First-principles data

HgCdSe$_2$ (P4/mmm, tetragonal) by PBEsol+D3(BJ) → V/N 21.8 A^3/atom
AuCs$_3$I$_2$ (I4/mmm, tetragonal) by PBEsol+D3 (remark: without LO-TO splitting) → top zone-centre optical mode 85 cm^-1
ZnMgI$_2$ (P6$_3$/mmc, hexagonal) by PBEsol → E$_f$ -0.60 eV atom⁻¹
AlCu$_3$S$_4$ (I$\bar{4}$2m, tetragonal), +2.25% uniaxial strain parallel to [001] by PBEsol → V/N 17.6 A^3/atom